First-principles data

amorphous InGaZnO4 of low density (4.75 g/cm³), O atom (bonded to 1 In and 2 Ga; 3.40 Å from the defect) at an O vacancy (charge +2; the missing O was bonded to 2 Ga and 1 Zn; nearest metals Ga at 2.5 Å, Ga at 2.9 Å, Zn at 3.0 Å, Ga at 3.6 Å and In at 3.8 Å)
functional: r²SCAN
remark: not checked against measurements; a learned potential made the glass; without the cell's charged background, about 0.2 eV higher per unit of positive charge; with the core hole its sign may differ
initial-state O 1s core-level shift (CLS) from the mean O binding energy in the defect-free film: 0.53 eV
initial-state contribution to the O 1s binding energy shift, referenced to the same atom with no defect present: 0.64 eV